Crystal, Symmetry, System, Functional, Remark, ω_max(Γ) [1/cm]
Sc2InC, R-3m, -, HISS, without LO-TO splitting, 541
LaIrH6, "R-3m, #166", +1.2% biaxial strain in the (11-20) plane, r2SCAN+D3(BJ), without LO-TO splitting, 2158